We ran DFT (LDA) on SrPdCuZn in R3m, no. 160 (remark: doubtful: it includes the strain energy of another functional's geometry) and found that its E$_f$ is -0.33 eV/atom.
We ran SevenNet-l3i5 (machine-learned potential) on HfTi$_3$Sn$_2$ in P-3m1, no. 164 and found that its E$_f$ is -0.32 eV/atom.